Within r2SCAN+rVV10, Hf₂TaS₄Se₂ (Cm) is found to have a density of states within about 0.4 eV of the Fermi level of 0.441 states/eV per atom. In_{Si} in beta-ZrSi (1 in 12) was studied in DFT-PBEsol, where its density of states within about 0.4 eV of the Fermi level equals 0.330 states/eV per atom. Within SOGGA11, Cd_{Bi} in USbBi (P4/nmm) (1 in 8) is found to have a density of states within about 0.4 eV of the Fermi level of 2.157 states/eV per atom, a net spin moment of the cell of 0.005 μB and a largest spin moment on one atom of 1.964 μB. Ca_{Ba} (q = 0) (site 1 of 3) in intermetallic Ba₃Ca (C2/m) (32-atom cell) was studied in HSE03, where its density of states within about 0.4 eV of the Fermi level equals 1.498 states/eV per atom. Hᵢ (q = 0) in tantalum cobalt phosphide Ta₄CoP (P4/mcc) (24-atom cell) was studied in DFT-HSE06, where its density of states within about 0.4 eV of the Fermi level equals 0.421 states/eV per atom. the platinum tin phosphide Pt₅SnP (P4/mmm) was studied in DFT-HSE06, where its density of states within about 0.4 eV of the Fermi level equals 0.274 states/eV per atom. Within DFT-r2SCAN, Mo_{Ti} in intermetallic NiTi (Pnma) (1 in 16) is found to have a density of states within about 0.4 eV of the Fermi level of 0.887 states/eV per atom. Within optB88-vdW, δ-Al₃Pd₂ is found to have a density of states within about 0.4 eV of the Fermi level of 0.234 states/eV per atom. Fe₂SN₃ (Pm) was studied in MS1, where its density of states within about 0.4 eV of the Fermi level equals 0.284 states/eV per atom, its spin polarisation near the Fermi level equals 20.10 % and its largest spin moment on one atom equals 0.673 μB. Within DFT-r2SCAN, Nb_{Ti} (q = 0) in intermetallic TiTa₂Nb₅ (I4/mmm) (32-atom cell) is found to have a density of states within about 0.4 eV of the Fermi level of 1.431 states/eV per atom. MoNiP (Pnma) was studied in r2SCAN-L, where its density of states within about 0.4 eV of the Fermi level equals 0.754 states/eV per atom. V_{Ni} (q = 0) (8-fold site) in nickel germanide Ni₅Ge₃ (P6₃/mcm) (32-atom cell) was studied in MS-B86bl, where its density of states within about 0.4 eV of the Fermi level equals 0.410 states/eV per atom.